Simulation summary

We ran transition-state theory on r²SCAN+rVV10 on the reaction SiMe3(NEt2) → C7H18NSi* + H* (by C-H scission; SiMe3(NEt2) = (diethylamino)trimethylsilane) on bare W(110) (1.13 nm² cell, gas at 10 Pa) (remark: this method missed its lab check on sticking probabilities) and found that its Arrhenius parameter E_a for the rate constant from the adsorbed state at 250 °C is 0.26 eV, its log10 of the frequency factor for reaction of the adsorbed molecule in s⁻¹ at 250 °C is 11.8, its log10[k(250 °C)/s⁻¹] for the adsorbed precursor state reacting is 9.3, its lg(k_rev/s⁻¹), T = 250 °C is -1.6 and its log10 γ (γ = reaction probability per collision) at 250 °C is 0.0. We ran transition-state theory on r²SCAN+rVV10 on the reaction [C4H7O]* + Ru(chd)(CO)3 → [C4H7O]Ru(chd)(CO)2* + CO (Ru(chd)(CO)3 = tricarbonyl(1,3-cyclohexadiene)ruthenium) at a full inhibitor layer of butanal (bound by butanal → C4H7O* + ½ H2; 5.6 per nm²) on clean TiN(100) surface (cell footprint 1.78 nm², gas pressure set to 10 Pa) (remark: not checked against measurements; from a constrained structure, not a true saddle; its electronic state is in doubt; with estimated vibrations) and found that its Arrhenius parameter E_a for the rate constant from the adsorbed state at 250 °C is 4.82 eV, its log10 of the frequency factor for reaction of the adsorbed molecule in s⁻¹ at 250 °C is 11.3 and its log10[k(250 °C)/s⁻¹] for the adsorbed precursor state reacting is -35.1. When the reaction N-H* + SiMe2(NMe2)2 → N-SiMe2(NMe2)* + HNMe2 (SiMe2(NMe2)2 = bis(dimethylamino)dimethylsilane) on a-Si3N4 with 4.3 NH2/nm² and 4.3 NH/nm² (cell footprint 1.16 nm², gas pressure set to 10 Pa) is calculated with transition-state theory on rev-vdW-DF2//r²SCAN+rVV10 (remark: this method missed its lab check on sticking probabilities; its edge-sharing tetrahedra may be unusually reactive; one patch of a glass that a learned potential made; the slab has a lower form), the Arrhenius parameter E_a for the rate constant from the adsorbed state at 250 °C is 1.38 eV, the log10[k(250 °C)/s⁻¹] for the adsorbed precursor state reacting is -1.9, the lg(k_rev/s⁻¹), T = 250 °C is -3.7 and the log10 γ (γ = reaction probability per collision) at 250 °C is -14.9. We ran transition-state theory on rev-vdW-DF2//r²SCAN+rVV10 on the reaction O-H* + Ru(dmpd)2 → O-Ru(dmpd)* + Hdmpd (Ru(dmpd)2 = bis(2,4-dimethylpentadienyl)ruthenium) at a full inhibitor layer of (dimethylamino)trimethylsilane (bound by SiMe3(NMe2) + H* → SiC3H9* + C2H7N; 2.8 per nm²), less one molecule per cell, on OH-terminated amorphous SiO2 (4.1 OH nm⁻²) (cell footprint 1.45 nm², gas pressure set to 10 Pa) (remark: not checked against measurements; one patch of a glass that a learned potential made; the slab has a lower form; with estimated vibrations) and found that its Arrhenius parameter E_a for the rate constant from the adsorbed state at 250 °C is 1.40 eV, its log10[k(250 °C)/s⁻¹] for the adsorbed precursor state reacting is 0.3, its lg(k_rev/s⁻¹), T = 250 °C is 9.9 and its log10 γ (γ = reaction probability per collision) at 250 °C is -13.1.